Simulation summary

Compound, Symmetry, Method, "Absorption cross section per particle volume (C_abs/V) for a small sphere immersed in water, 400 to 700 nm [μm²/μm³]", "Absorption cross section per particle volume (C_abs/V) for a small sphere immersed in water, 700 to 1350 nm [μm²/μm³]"
Y3MgCu2, P4/mmm, r²SCAN, 30, 6.8
LaPdGe, "P-6m2, No. 187", r²SCAN, 18, 7.3
Y2RhIr3P4, "P-4m2, No. 115", r²SCAN, 13, 7.0
La3Rh2Cu2Ge2Si2, "Immm, No. 71", r²SCAN, 17, 6.3
Ta3Nb4In, "P4/mmm, No. 123", r²SCAN, 14, 3.9
Mg8Cu, "I4/mmm, No. 139", r²SCAN, 5.5, 1.4
La2MgPt3P4, P-4m2, r²SCAN, 14, 7.0
Tb2InGe2, "P4/mbm, No. 127", r²SCAN, 12, 4.4
V6MoAl, Pm-3, r²SCAN, 11, 2.9
Eu2BN2Cl, "R-3m, No. 166", r²SCAN, 10, 5.3
CeCu2In, Fm-3m, r²SCAN, 19, 5.7
Sc5Re24, I-43m, r²SCAN, 7.8, 3.1
Ti2In5, "P4/mbm, No. 127", r²SCAN, 12, 4.2
SrPt4Tl, F-43m, r²SCAN, 11, 5.0
NbRuAs, Pnma, r²SCAN, 10, 3.1
Cu4Au, "C2/m, No. 12", r²SCAN, 28, 1.6
Mo2N, "Pbcn, No. 60", r²SCAN, 11, 3.8
Th11Ru12C18, "I-43m, No. 217", r²SCAN, 14, 5.1
ZrNb6Sn6, "P6/mmm, No. 191", r²SCAN, 13, 4.5
BaAu2Ge2, "I4/mmm, No. 139", r²SCAN, 22, 5.8
CrFeNi2, "P4/mmm, No. 123", r²SCAN, 8.9, 2.2
Ni7AlSb2P2, "I4/mmm, No. 139", r²SCAN, 16, 3.2
Sc2RhGa5, I4/mmm, r²SCAN, 14, 4.5
PbY2O2, "I4/mmm, No. 139", r²SCAN, 29, 2.5